## V2ZnAl (P4/mmm, No. 123)
PW91 results
remark: doubtful
average Fermi velocity: 2.778 10⁵ m/s

## Cd3ZnTe4 (P-43m, No. 215)
RPBE results
remark: doubtful: it includes the strain energy of another functional's geometry
ΔE_f: -0.50 eV/atom

## VNbS4 (Cmmm, No. 65), (100) slab, d_slab = 4.1 Å
DFT-PBEsol results
average nearest-neighbor distance ⟨d_NN⟩: 2.326 angstrom
geometric slab thickness excluding atomic radii: 3.226 angstrom
shortest interatomic distance d_min: 2.278 angstrom

## H4CdZnO4 (P2/m, No. 10), ultrathin sheet, 2-layer
r²SCAN+D3(BJ) results
calculated E_gap: 2.74 eV

## Hg2ZnTe3 (P1)
DFT-r2SCAN results
lattice parameter a: 4.526 angstrom
lattice parameter b: 7.873 angstrom
lattice parameter c: 11.99 angstrom

## AlInO3 (R3c, No. 161), v_{O}× center, 40-atom cell, μ_i = μ_i(pure element)
r²SCAN+D3(BJ)-ATM results
formation enthalpy: 5.35 eV

## Ta3CN2 (Imm2, No. 44), (010) slab, d_slab = 9.0 Å
DFT-r2SCAN results
DOS within ~0.2 eV of E_F: 0.464 states/eV per atom

## Sc3BiSb4Se4Te8, ultrathin sheet
DFT-PBE results
ΔE_mix vs. isostructural 2D BiSbSeTe2 and 2D ScSbSeTe2: -4.914 meV/atom

## Ti4AgCu (P4/mmm, No. 123), (110) slab, d_slab = 6.2 Å
r²SCAN+rVV10 results
DOS within ~0.2 eV of E_F: 1.608 states/eV per atom

## NaAg2 (Fd-3m, No. 227), N_{i}× center, supercell of 24 atoms
DFT (LDA) results
DOS within ~0.4 eV of E_F: 0.278 states/eV per atom

## In2BrI (Amm2), (010) surface, 9.3 Å film
WC results
VBM depth below vacuum: 5.00 eV

## B3AlP2As2 (Cm, No. 8)
DFT-PBEsol results
lattice parameter a: 11.42 angstrom
lattice parameter b: 3.401 angstrom
lattice parameter c: 6.087 angstrom
density: 3.863 g/cc
average nearest-neighbor distance ⟨d_NN⟩: 2.054 angstrom
average bond length from Al to its 4 closest atoms: 2.324 angstrom

## L10 NiMn (P4/mmm, No. 123), (110) slab, d_slab = 6.1 Å
MACE-MPA-0 (machine-learned potential) results
γ_surf: 1.65 J m⁻²

## Ge4SnSiN8 (P1, No. 1), Si_{Ge}× center (site 3 of 4), supercell of 28 atoms
DFT-PBE results
average nearest-neighbor outward relaxation at the defect site: -0.099 angstrom
largest atomic shift in the host crystal: 0.114 angstrom

## Y2ScInN4 (R-3m, No. 166), (11-20) slab, d_slab = 6.7 Å
DFT (LDA) results
electron affinity: 2.80 eV

## TaVO4 (Cmmm), Cl substituting for O (next to 1 Ta and 2 V), 6.25% Cl
DFT-HSE06 results
total magnetic moment per cell: 8.98 Bohr magnetons
maximum local spin moment: 1.638 Bohr magnetons

## Al2O3 (R3m), (11-20) surface, 10.6 Å film
DFT-r2SCAN results
electron affinity: 2.83 eV
experimental value: Al2O3 (phase not stated): electron affinity 1 eV

## ZrBeSi (Cmcm, No. 63), Be_{Si}× center, (10-10) biaxial strain ε = +0.75% (indexed on the ordered crystal's axes), 24 atoms per cell, elemental reference states
PET-OMat-S+D3(BJ) (machine-learned potential) results
formation enthalpy: 1.59 eV

## LaScTe (P4/nmm, No. 129), (100) slab, d_slab = 8.9 Å
DFT-PBE results
calculated E_gap: 0.00 eV

## β-Ge3N4 (P63/m)
DFT-r2SCAN results
calculated maximum gap around the Fermi energy: 2.668 eV
calculated energy separation between the highest filled and lowest empty states: 2.668 eV

## Ge2BiSb3Te2Se6 (Cm, No. 8)
DFT-PBEsol results
cell volume per atom: 28.1 Å3/atom

## Al4P2AsSb (R3m), (11-20) surface, 6.0 Å film
PET-OMAD-S (machine-learned potential) results
γ_surf: 0.80 J m⁻²

## Si3Ge (Cc, No. 9)
DFT-PBEsol results
average bond length from Si to its 4 closest atoms: 2.386 angstrom
average bond length from Ge to its 4 closest atoms: 2.426 angstrom

## WSiGe (Pmmn, No. 59)
DFT (LDA) results
DOS within ~0.4 eV of E_F: 0.205 states/eV per atom